{"compound": "Σ9 (110) twist grain boundary in bcc Nb", "method": "PBEsol + Landauer transport", "remark": "the same calculation in r2SCAN missed its lab check", "AR [fΩ m²]": 0.671, "average electron reflection coefficient [%]": 55.9, "conductance per area from the Landauer formula [×10¹⁵ S/m²]": 0.8325}
{"compound": "1/2[1 1̄ 1](3 1 0) antiphase boundary in CsCl-type NiAl", "method": "r²SCAN + Landauer transport", "remark": "this method missed its lab check on pure metals' clean boundaries", "AR [fΩ m²]": 0.305, "average electron reflection coefficient [%]": 23.3, "conductance per area from the Landauer formula [×10¹⁵ S/m²]": 0.7664}
{"compound": "hcp Ru(0001) / I4/mmm Pt2Si(112) junction", "system": "bottom-up, matched 15:4 in-plane cells, ≤ 1.9% lattice strain, aligned close-packed directions", "method": "r²SCAN + Landauer transport", "remark": "this method missed its lab check on sharp joins of pure metals; an idealized interface", "AR [fΩ m²]": 1.61, "R̄ (incident from bottom Ru) [%]": 77.0, "average reflection probability of electrons arriving from the overlying Pt₂Si [%]": 49.2, "conductance per area from the Landauer formula [×10¹⁵ S/m²]": 0.3924}
{"compound": "Al-terminated θ-CuAl2(110) / 7 atomic planes of Ti-terminated rock-salt TiN(111) / Al-terminated θ-CuAl2(110) junction", "system": "stack listed bottom to top, 7:19:7 surface unit cells, maximum strain 1.8%, twist between close-packed rows of successive crystals 10° then 10°", "method": "LAK + Landauer transport", "remark": "the same calculation in r2SCAN missed its lab check on sharp joins of pure metals; an idealized interface; may not be converged", "AR [fΩ m²]": 5.04, "average electron reflection coefficient [%]": 81.7, "conductance per area from the Landauer formula [×10¹⁵ S/m²]": 0.1622}
{"compound": "the Σ17 (223)[1-10] symmetric tilt grain boundary in rock-salt TiC", "method": "LAK + Landauer transport", "remark": "the same calculation in r2SCAN missed its lab check on pure metals' clean boundaries; a lower structure may exist", "AR [fΩ m²]": 11.1, "average electron reflection coefficient [%]": 78.7, "conductance per area from the Landauer formula [×10¹⁵ S/m²]": 0.07120}
{"compound": "the Σ89 (850)[001] symmetric tilt grain boundary in fcc Al", "method": "LAK + Landauer transport", "remark": "the same calculation in r2SCAN missed its lab check", "AR [fΩ m²]": 0.426, "average electron reflection coefficient [%]": 36.7, "conductance per area from the Landauer formula [×10¹⁵ S/m²]": 0.8628}
{"compound": "Σ11 (554)/(-1-18)[1-10] asymmetric tilt grain boundary in bcc Mo", "method": "r²SCAN + Landauer transport", "remark": "this method missed its lab check; may not be converged", "AR [fΩ m²]": 1.09, "mean probability of electron backscattering into the (554) grain for incidence from that grain [%]": 56.7, "mean probability of electron backscattering into the (1̄1̄8) grain for incidence from that grain [%]": 57.7, "conductance per area from the Landauer formula [×10¹⁵ S/m²]": 0.5234}
{"compound": "bcc tungsten (552)/(112) grain boundary (Σ3, asymmetric tilt about [11̄0])", "method": "PBEsol + Landauer transport", "remark": "the same calculation in r2SCAN missed its lab check", "AR [fΩ m²]": 1.44, "mean probability of electron backscattering into the (552) grain for incidence from that grain [%]": 56.7, "mean probability of electron backscattering into the (112) grain for incidence from that grain [%]": 57.1, "conductance per area from the Landauer formula [×10¹⁵ S/m²]": 0.3946}
{"compound": "the (413) twin boundary in C11b MoSi2", "method": "r²SCAN + Landauer transport", "remark": "this method missed its lab check on pure metals' clean boundaries; sensitive to the cell, as the crystal has few channels; may not be converged", "AR [fΩ m²]": 32.0, "average electron reflection coefficient [%]": 79.6, "conductance per area from the Landauer formula [×10¹⁵ S/m²]": 0.02489}
{"compound": "the hcp Ru(0001) / 7 atomic planes of N-terminated rock-salt TiN(111) / bcc Mo(110) junction", "system": "listed from the bottom up, matched at 15:12:14 surface cells, strained by up to 3.8%, each crystal's close-packed rows turned from the last one's by 19° then 0°", "method": "r²SCAN + Landauer transport", "remark": "this method missed its lab check on sharp joins of pure metals; an idealized interface", "AR [fΩ m²]": 2.67, "R̄ (incident from bottom Ru) [%]": 82.4, "electron reflection coefficient R (mean), top Mo side incidence [%]": 75.4, "conductance per area from the Landauer formula [×10¹⁵ S/m²]": 0.2955}
{"compound": "Σ31 (7-32)[11-2] symmetric tilt grain boundary in CsCl-type IrAl", "method": "PBEsol + spin-orbit coupling + Landauer transport", "remark": "the same calculation in r2SCAN missed its lab check on pure metals' clean boundaries", "AR [fΩ m²]": 7.94, "average electron reflection coefficient [%]": 71.1, "conductance per area from the Landauer formula [×10¹⁵ S/m²]": 0.08958}
{"compound": "hcp Ru(0001) / 7.1 C atoms per nm² / fcc Rh(111) junction", "system": "from bottom to top, strain no more than 0.3%, close-packed rows aligned", "method": "PBEsol + Landauer transport", "remark": "the same calculation in r2SCAN missed its lab check on sharp joins of pure metals; an idealized interface; a lower structure may exist", "AR [fΩ m²]": 0.522, "R̄ (incident from bottom Ru) [%]": 43.9, "electron reflection coefficient R (mean), top Rh side incidence [%]": 55.9, "conductance per area from the Landauer formula [×10¹⁵ S/m²]": 0.9568}
{"compound": "C54 TiSi2(001) / 2.6 O atoms per nm² / bcc Mo(110) junction", "system": "bottom-to-top sequence, commensurate at 4:11 surface unit cells, largest strain 2%, close-packed rows of consecutive crystals misoriented by 13°, indexed with a < b < c", "method": "r²SCAN + Landauer transport", "remark": "this method missed its lab check on sharp joins of pure metals; an idealized interface", "AR [fΩ m²]": 2.15, "⟨R⟩ for electrons incident from the bottom TiSi₂ [%]": 46.6, "electron reflection coefficient R (mean), top Mo side incidence [%]": 75.3, "conductance per area from the Landauer formula [×10¹⁵ S/m²]": 0.2841}
{"compound": "Mo/Mo₂O₅/Mo trilayer of bcc Mo(110) and approximately 7 Å of Mo₂O₅ quenched from the melt", "system": "averaged over 3 small configurations, listed bottom upward, close-packed rows parallel", "method": "r²SCAN + Landauer transport", "remark": "this method missed its lab check on sharp joins of pure metals; a learned potential made the glass; the film has reacted with the leads", "AR [fΩ m²]": 7.08}
{"compound": "Σ19 (532)[-111] symmetric tilt grain boundary in CsCl-type RhAl", "method": "PBEsol + Landauer transport", "remark": "the same calculation in r2SCAN missed its lab check on pure metals' clean boundaries", "AR [fΩ m²]": 3.23, "average electron reflection coefficient [%]": 58.5, "conductance per area from the Landauer formula [×10¹⁵ S/m²]": 0.1808}
{"compound": "bcc Mo(110) / 7.5 F atoms per nm² / CsCl-type NiAl(110) junction", "system": "from bottom to top, interface supercell of 9:6 surface cells, strain no more than 2.5%, close-packed rows 16° off those of the crystal before", "method": "PBEsol + Landauer transport", "remark": "the same calculation in r2SCAN missed its lab check on sharp joins of pure metals; an idealized interface; a lower structure may exist", "AR [fΩ m²]": 2.25, "R̄ (incident from bottom Mo) [%]": 72.6, "average reflection probability of electrons arriving from the overlying NiAl [%]": 70.1, "conductance per area from the Landauer formula [×10¹⁵ S/m²]": 0.3166}